formula & space group & method & formation energy [eV/atom] \\
\hline
ordered Cs0.4Li0.6At & C2/m, no. 12 & r2SCAN & -1.57 \\